1. Hf2Zn3 in Cmcm: r2SCAN Re(ε) at 633 nm -1.0, dielectric loss factor ε″ at 633 nm wavelength 13